Simulation summary

| formula | space group | method | elastic shear modulus [GPa] | E [GPa] |
|---|---|---|---|---|
| As2Cs2Ga2O | C2/m, monoclinic | r2SCAN+rVV10 | 23 | 56 |